Computed values

At the vdW-DF-cx level, In_Pb in orthorhombic PbCaBa (Pnma) (sublattice concentration 1/8) (remark: doubtful: it includes the strain energy of another functional's geometry) shows a substitution energy E_sub of 1.0 eV.
Measurements on undoped Ta2O5 (phase not stated) find a band gap of 3.9 eV. At the HSE06 level, Se_O (site 3 of 3) in orthorhombic tantala (Ta₂O₅) (Cmmm) (x_Se = 5%) shows a theoretical largest energy gap near the Fermi level of 2.611 eV and a theoretical E_LUMO − E_HOMO of 2.611 eV.